Calculated properties

BaSrLaTaO6 (R3); DFT (r2SCAN); electron effective mass 0.86 electron masses
Zr3In3Al2 (P-62m), on the lattice of Ti3In3Al2; DFT (r2SCAN); density of states within about 0.2 eV of the Fermi level 0.575 states/eV per atom
Zr8Pd (I4/mmm); DFT (r2SCAN); volume 21.8 Å³ per atom
hexagonal Nb2SiC (P63/mmc); DFT (PBEsol); bulk modulus 221 GPa
Sn2Si8GeC (Cm); DFT (LDA) (remark: doubtful: it includes the strain energy of another functional's geometry); energy of mixing from SnSi4C and SnSi4Ge in the P3m1 structure 12.68 meV/atom
ZrOHI (R-3m); rVV10; lowest optical phonon at the zone centre (negative if imaginary) 53.02 cm⁻¹
monoclinic Pt4Ag (C2/m); hybrid DFT (HSE06); density of states within about 0.4 eV of the Fermi level 0.829 states/eV per atom
ZrTiO4 (C2), -3% biaxial strain in the (001) plane; PET-MAD-S 1.6 (machine-learned potential); volume 12.7 Å³ per atom
monoclinic Sr6Te3S2Se (C2); PET-OMAD-S (machine-learned potential); transverse speed of sound in a polycrystal 2.360 km/s; elastic Debye temperature 246.2 K
LiNbOsGe (F-43m); RPA@r2SCAN; formation energy -0.38 eV per atom
monoclinic LaGaOSeS (P21/m); r2SCAN+D3(BJ)-ATM (remark: doubtful); hole mass (harmonic mean over directions) 0.607 m_e
tetragonal CsLiMnTe2 (I-4m2); HSEsol (remark: not the ground state); elastic constant C33 30.51 GPa; elastic constant C44 12.28 GPa; largest spin moment on one atom 4.617 μB; Poisson's ratio (Hill average) 0.239; longitudinal speed of sound in a polycrystal 2.878 km/s; transverse speed of sound in a polycrystal 1.685 km/s